Task: estimate the r²SCAN result for the (11-1) surface of AgGaSeS (space group Cc).
Answer: surface energy 0.40 J/m²

Q: What does r²SCAN give for the cubic Cd2Zn (100) surface (space group Fm-3m, No. 225)?
A: The surface energy is 0.53 J/m².

Q: What does r²SCAN give for the (310) surface of SmTh3N4 (space group Pm-3m)?
A: The surface energy is 1.51 J/m².

Task: estimate the r²SCAN result for the (101) surface of tetragonal Fe2B (space group I4/mcm).
Answer: surface energy 2.63 J/m²

Q: What does r2SCAN+rVV10 give for the (001) surface of La4Zn2O (space group I4/mmm)?
A: The surface energy is 0.90 J/m².

Q: What does r2SCAN+rVV10 give for the tetragonal AgZn2InTe4 (110) surface (space group I-4, No. 82) (remark: may be polar)?
A: The surface energy is 0.46 J/m².

Task: estimate the r²SCAN result for the beta-NaFeO2-type lithium selenogallate (110) surface.
Answer: surface energy 0.46 J/m²

Q: What does r2SCAN+U give for the monoclinic GaCrO3 (11-1) surface (space group C2/c, No. 15)?
A: The surface energy is 1.41 J/m².